{"compound": "Bi2AsN", "space_group": "P4/mmm", "system": "in the Y2AsN lattice", "method": "PBEsol", "mean nearest-neighbour (NN) spacing [angstrom]": 2.679, "average distance from the Bi site to its 6 nearest neighbors [angstrom]": 2.685}